PBEsol on HSE06 geometries gives the Ge–vacancy pair in diamond cubic elemental silicon (space group Fd-3m, no. 227) (charge +1, spin 1/2, about Cs symmetry, nucleus: Si with 3 Si at 2.34 to 2.37 Å, 3.86 Å from the atom with the most spin, mean of 2 alike) (remark: sensitive to the k-mesh; rough, as it's sensitive to the k-mesh; the isotropic part lacks core polarization) a ²⁹Si isotropic hyperfine coupling constant of -15.5 MHz and a ²⁹Si dipolar hyperfine coupling T (A∥ = a_iso + 2T) of -1.29 MHz.
GGA-PBEsol predicts that the W solute atom at the (111) surface of copper (space group Fm-3m, no. 225) (unreconstructed, with the A step (close-packed, with a square microfacet), on the vicinal (557) surface with terraces 12.4 Å wide, one W per 7.6 Å of step, with W in place of a top-layer Cu atom in the terrace's middle) has a μ(W) of 0.0 μ_B.
transition-state theory on ωB97M-V//r2SCAN+rVV10 predicts that the reaction O-Sn(NMe2)3* + OH → O-Sn(NMe2)2(OH)* + NMe2 (ligand's substitution by a radical; following O-H* + Sn(NMe2)4 → O-Sn(NMe2)3* + HNMe2; the grafted Sn is bonded to one O of the surface) on α-cristobalite SiO2(101) surface with a single-silanol density of 4.9 nm⁻² (1.63 nm² cell) (remark: not checked against measurements; an electron probably moves on adsorption; the products lie above the transition state; the saddle may be that of another motion; the surface has already gained unpaired spins) has a base-10 logarithm of the rate constant (s⁻¹) at 100 °C, with the adsorbed state as the initial state of 9.1, a base-10 logarithm of the rate constant (s⁻¹) at 200 °C, with the adsorbed state as the initial state of 9.8, a base-10 logarithm of the rate constant (s⁻¹) at 300 °C, with the adsorbed state as the initial state of 10.3 and a base-10 logarithm of the rate constant (s⁻¹) at 400 °C, with the adsorbed state as the initial state of 10.6.
ωB97M-V//ωB97X-D3(BJ) predicts that the gas-phase dissociation GaMePh → GaPh + CH3 (remark: not checked against measurements) has a BDE at 0 K of 1.37 eV.
rev-vdW-DF2 predicts that the transition state for diffusion of N into the ferromagnetic Co(0001) surface (2.1 N atoms/nm², between its most stable site up to 2.15 Å deep and that 2.15 to 4.3 Å deep) has a maximum relaxation distance of any host atom of 0.28 Å and an energy penalty for host lattice deformation of 1.32 eV.
r²SCAN gives Hf0.5Zr0.5O2:Lu (Pca2₁, 6.25% cation-site substitution, 1.56% of O sites vacant for charge balance) ((001) film at +2% biaxial strain, one quasi-random Hf15Zr15Lu2O63 cell, single domain, axis 1 the long one and 3 along the polarization as counted from fluorite) (remark: not checked against measurements) a stiffness tensor element c44 of 80 GPa, a stiffness tensor element c55 of 57 GPa and a stiffness tensor element c66 of 92 GPa.
rev-vdW-DF2//r2SCAN+rVV10 gives the reaction SiCl2(g) + H* → SiHCl2* (insertion in a surface bond) at a surface Si atom on 4H-SiC (0001) surface with all dangling bonds capped by H (0.98 nm² cell) (remark: not checked against measurements) a pre-reaction adsorption energy, negative when bound of -0.31 eV and an E(product) − E(separated reactants) of -1.07 eV.
DD-r2SCAN predicts that C on Al's site in alpha-Al2O3 (space group R-3c) (in its lowest form at each charge) (remark: the supercell may bias an open shell's anisotropy; not checked against measurements) has a rate of change of formation energy with (001) in-plane biaxial tensile strain at charge 0 of 161 meV/% and a dE_f/dε (uniaxial stress ∥ [100], tensile ε > 0, q = 0) of 57 meV/%.
a collision-limit estimate on r2SCAN-D4//PBE0-D3(BJ) with Lindemann falloff predicts that the gas-phase reaction WOI3 → WI3 + O (remark: not checked against measurements) has a log10(k_max / s⁻¹) at 300 °C in 100 Pa N2, with k_max an upper bound on the rate constant of -47.1.
r²SCAN gives polar orthorhombic (Pca21) HfO2 with Y on 6.25% of the cation sites and compensating vacancies on 1.56% of the O sites ((001) film at -3% biaxial strain, one quasi-random Hf30Y2O63 cell, single domain, axis 1 the long one and 3 along the polarization as counted from fluorite) (remark: not checked against measurements; functionals disagree widely) a piezoelectric strain coefficient d33,f of a clamped thin film, normal to the film plane of -0.88 pm/V.
PBE0-D3(BJ)//ωB97X-D3(BJ) predicts that the CCl2CCl + Cl⁺ + 2e⁻ channel in the electron ionization of gas-phase C2Cl4 (parent molecule: tetrachloroethylene) has a thermochemical onset at 0 K of 16.74 eV.
r2SCAN+rVV10 predicts that a Hf atom (in Cl3Hf; bonded to 3 Cl, and to 2 N of the surface) of the adsorbed product of the step N-H* + HfCl4 → N-HfCl3* + HCl on β-Si3N4(10-10) with 4.5 NH2 and 4.5 NH per nm² (coverage 0.76 per nm²) (remark: the product may have lower forms) has a smallest bonded Hf–Cl distance of 2.32 Å, a longest Hf–Cl bond of 2.46 Å, a minimum Hf–N bond distance to the substrate of 2.01 Å, a Hf-N bond length to surface (max) of 2.25 Å and a z − z(top heavy atom of the adsorbate-free surface) of 1.0 Å.
r2SCAN+rVV10 gives the reaction Si-Si + HF → Si-F + H-Si of one molecule with one Si-Si bond in amorphous Si40C44H60 (SiC:H, [H] = 42 at.%) (at one 2.4 Å bond picked for a low transition state, with the attacked Si bonded to 3 C and 1 Si, and the leaving Si to 3 C and 1 Si at angles of 96°, 101° and 118° to the bond, before the molecule comes) (remark: the glass is a bond-switching model) a q_Bader(attacked Si) of 2.12 e and a QTAIM charge of the leaving Si atom of 2.00 e.
HSE predicts that Cu on Ga's site in wurtzite GaN (space group P63mc) (charge -1, spin 1/2, about Cs symmetry, nucleus: N with 3 Ga at 1.92 Å and 1 Cu at 1.96 Å, 1.96 Å from the atom with the most spin) has a ¹⁴N isotropic hyperfine coupling constant of 26.0 MHz, a ¹⁴N dipolar HFCC A_dip (A∥ = A_iso + 2A_dip) of 7.07 MHz, a ¹⁴N nuclear quadrupole coupling constant of 0.12 MHz, a nuclear quadrupole coupling asymmetry η of 0.04, an integrated spin magnetization in the atom's Voronoi volume of 0.139 electrons and a net s-electron spin within the atom's projector augmented-wave sphere of 0.010 electrons.
ωB97M-V//PBE0-D3(BJ) predicts that the gas-phase reaction CH2CHCHCHCCH → CH2CHCCCCH + H2 (remark: not checked against measurements) has a molar reaction enthalpy at 298 K of 180.1 kJ/mol.
ωB97M-V/SMD//B3LYP-D4 predicts that the aqueous cleavage of the Si-N bond of Si(OH)3-NHSiH3 (a cluster model of silicon nitride) by water (helped by acetic acid) (3 further explicit waters, etchant at 1 mol/L, associative path) (remark: this method missed its lab check; the change with temperature is unreliable; ωB97M-V's Si-N barriers are far below those from measured etch rates) has an overall free-energy barrier ΔG‡ (80 °C, largest climb from the reactants or any earlier minimum) of 57.8 kJ/mol and a decadic logarithm of the Eyring–Polanyi rate per bond in s⁻¹ at 80 °C with etchant at 1 mol dm⁻³ of 4.3.